Computed values

We ran HSE06 on aluminum incorporated on the silicon sublattice next to an oxygen vacancy defect in α-quartz SiO2 [#154] (charge 0, spin 1/2, about C1 symmetry, nucleus: O with 2 Si at 1.61 to 1.63 Å, 1.61 Å from the atom with the most spin) (remark: this charge is never the stable one) and found that its p-orbital spin population in the atom's PAW sphere is 0.026 electrons.
We ran HSE06 on fluorine incorporated on the oxygen sublattice in corundum (Al2O3) (charge 0, spin 1/2, about C2 symmetry, nucleus: O with 4 Al at 1.86 to 1.99 Å, 1.89 Å from the atom with the most spin, mean of 2 alike) (remark: this charge is never the stable one) and found that its p-orbital spin population in the atom's PAW sphere is 0.007 electrons.
We ran HSE06 on an oxygen vacancy defect next to the hydrogen interstitial in A-type La2O3 (charge -2, spin 3/2, on the O site with 4 La at a mean 2.39 Å, about C3v symmetry, nucleus: O with 6 La at 2.68 to 2.83 Å, 6.52 Å from the atom with the most spin, mean of 3 alike) (remark: the ground state is unsure) and found that its p-orbital spin population in the atom's PAW sphere is 0.004 electrons.
When the hydrogen interstitial next to interstitial nitrogen in 2H-AlN (charge -1, spin 1/2, about Cs symmetry, nucleus: N with 4 Al at 1.82 to 2.00 Å, 2.34 Å from the atom with the most spin) is calculated with HSE06 (remark: this charge is never the stable one), the p-orbital spin population in the atom's PAW sphere is 0.076 electrons.
We ran HSE06 on carbon incorporated on the nitrogen sublattice next to an oxygen vacancy defect in sinoite (Si2N2O) (charge +2, spin 1/2, about C1 symmetry, nucleus: O with 2 Si at 1.61 to 1.63 Å, 2.77 Å from the atom with the most spin) and found that its p-orbital spin population in the atom's PAW sphere is 0.015 electrons.
We ran HSE06 on nitrogen incorporated on the oxygen sublattice next to an oxygen vacancy defect in wurtzite ZnO (charge 0, spin 1/2, about Cs symmetry, nucleus: O with 4 Zn at 1.95 to 1.99 Å, 1.95 Å from the atom with the most spin, mean of 2 alike) (remark: this charge is never the stable one) and found that its p-orbital spin population in the atom's PAW sphere is 0.021 electrons.
We ran HSE06 on tin incorporated on the zirconium sublattice in monoclinic ZrO2 (charge +1, spin 1/2, about C1 symmetry, nucleus: O with 3 Zr at 2.05 to 2.22 Å, 2.65 Å from the atom with the most spin) and found that its p-orbital spin population in the atom's PAW sphere is 0.074 electrons.
When an oxygen vacancy defect next to a zirconium vacancy defect in HfZrO4 [#7] (polar orthorhombic phase, Hf and Zr in alternate (001) planes, charge -3, spin 1/2, on the O site with 1 Hf and 2 Zr at a mean 2.11 Å, about C1 symmetry, nucleus: O with 2 Hf at 2.13 to 2.22 Å and 2 Zr at 2.13 to 2.26 Å, 5.59 Å from the atom with the most spin) is calculated with HSE06, the p-orbital spin population in the atom's PAW sphere is 0.004 electrons.
When the copper interstitial in monoclinic HfO2 [#14] (charge 0, spin 1/2, about C1 symmetry, nucleus: O with 1 Cu at 1.96 Å and 3 Hf at 2.11 to 2.16 Å, 1.96 Å from the atom with the most spin) is calculated with HSE06 (remark: this charge is never the stable one), the p-orbital spin population in the atom's PAW sphere is 0.050 electrons.
We ran HSE06 on sulfur incorporated on the oxygen sublattice in bixbyite In2O3 (charge +1, spin 1/2, about C1 symmetry, nucleus: O with 4 In at 2.13 to 2.26 Å, 3.12 Å from the atom with the most spin) (remark: this charge is never the stable one) and found that its p-orbital spin population in the atom's PAW sphere is 0.039 electrons.
When aluminum incorporated on the silicon sublattice in zircon-type HfSiO4 (charge +1, spin 1, about C2 symmetry, nucleus: O with 1 Si at 1.63 Å and 2 Hf at 2.11 to 2.32 Å, 2.75 Å from the atom with the most spin, mean of 2 alike) is calculated with HSE06 (remark: a lower, rearranged state exists), the p-orbital spin population in the atom's PAW sphere is 0.032 electrons.
We ran HSE06 on Ga on Zn's site next to Zn on Ga's site in InGaZnO4 [P2/m] (Ga and Zn ordered in rows, charge +1, spin 1/2, about C1 symmetry, nucleus: O with 1 Zn at 1.97 Å and 3 In at 2.17 to 2.19 Å, 2.92 Å from the atom with the most spin) and found that its p-orbital spin population in the atom's PAW sphere is 0.028 electrons.
When a germanium vacancy defect in rutile GeO2 (charge -3, spin 1/2, about C1 symmetry, nucleus: O with 2 Ge at 1.77 Å, 2.78 Å from the atom with the most spin) is calculated with HSE06, the p-orbital spin population in the atom's PAW sphere is 0.013 electrons.
When a vacancy of B next to interstitial H in h-BN [P63/mmc] (at the measured lattice, charge 0, spin 1, about C2v symmetry, nucleus: N with 1 H at 1.02 Å and 2 B at 1.42 Å, 2.76 Å from the atom with the most spin) is calculated with HSE06, the p-orbital spin population in the atom's PAW sphere is 0.057 electrons.
We ran HSE06 on aluminum incorporated on the silicon sublattice next to carbon incorporated on the nitrogen sublattice in β-Si3N4 (charge +1, spin 1/2, on the N site with 3 Si at a mean 1.73 Å, about C1 symmetry, nucleus: N with 3 Si at 1.73 to 1.74 Å, 2.79 Å from the atom with the most spin) and found that its p-orbital spin population in the atom's PAW sphere is 0.045 electrons.
We ran HSE06 on nitrogen incorporated on the oxygen sublattice in zircon-type ZrSiO4 (charge 0, spin 1/2, about Cs symmetry, nucleus: N with 1 Si at 1.71 Å and 2 Zr at 2.19 to 2.28 Å, part of the defect and with the most spin) and found that its p-orbital spin population in the atom's PAW sphere is 0.536 electrons.